When a (110) slab of Mg2YAg (about 7 Å thick, with In for the outermost Mg) is calculated with PBEsol, the theoretical band gap is 0.00 eV.
We ran BEEF-vdW on Pd4Cu5(110) in I4/mmm (5.7 Å film) and found that its theoretical band gap is 0.00 eV.
We ran HISS on Sr2NiCu(11-20) in R3m (6.2 Å film) and found that its theoretical band gap is 0.00 eV.
We ran optPBE-vdW on NaRuF6 in C2 and found that its theoretical band gap is 1.16 eV.
When an isolated sheet of ordered W0.5Mo0.5S1.5Se0.5 in Pmc21 (2 layers) is calculated with HSE06+D3, the theoretical band gap is 1.80 eV.
When Sc4S5Se in C2/m is calculated with HSE06, the theoretical band gap is 1.02 eV.
We ran LDA on InGa4AlAs3N3 in P1 and found that its theoretical band gap is 0.00 eV.
We ran r2SCAN on Hf2N(001) in Pnnm (6.4 Å film) and found that its theoretical band gap is 0.00 eV.
When NbTeSeI2 in C2/m is calculated with HSEsol, the theoretical band gap is 1.31 eV.
When a (110) slab of MgYAuCu (about 7 Å thick) is calculated with HSE06, the theoretical band gap is 0.00 eV.
We ran HSE06 on La4PdAg3(110) in P4/mmm (5.3 Å film) and found that its theoretical band gap is 0.00 eV.
We ran r2SCAN on CaYTeSe(11-20) in R3m (8.4 Å film) and found that its theoretical band gap is 0.00 eV.